Compound  System  Theory  Remark  Activation barrier from the adsorbed reactant [eV]
reaction Ru(Me-amd)* → Ru* + Me-amd* on Ru(0001)  Me-amd: N,N'-dimethylacetamidinate  rev-vdW-DF2  this method missed its lab check  0.24